Computed values

Mg2NbN3 [C2/c] | the RPA on two polymorphs | RPA correction to the energy relative to the starting structure 0.0 meV/atom | RPA energy relative to the starting structure 0.0 meV/atom | reduction in the energy above the starting structure due to the RPA correction 0.0 meV/atom